Computed values

MgZnO2, Pmc2₁ phase, with 6.25% of Mg replaced by Mo (1.3 × 10^21 cm^-3), ordered alloy, periodic array of neutral dopants, at the undoped r2SCAN lattice, site symmetry 1, no spin-orbit coupling
functional: HSE06 on r2SCAN geometries
remark: not checked against measurements; another form is close in energy, and other methods may prefer it
average energy of the next-to-lowest majority-spin Mo d band within the conduction band, from the valence band edge: 5.72 eV
second-lowest majority-spin Mo d conduction-band level bottom above the VBM: 5.65 eV
upper edge of the second-lowest majority-spin Mo d resonance in the conduction band relative to the VBM: 5.75 eV
fractional occupancy of the second-lowest Mo d-derived level in the conduction band, majority spin: 0.0 %
fraction of the second-lowest majority-spin Mo d conduction-band state localized on Mo: 52 %